Computed values

rhombohedral Ga₃Al₂As₄Sb in R3m by HSE06 → calculated band-gap energy 0.63 eV
MoO₃ (molybdic oxide), sheet, +1.5% in-plane biaxial strain by HSE06 → E_vac − E_VBM 9.65 eV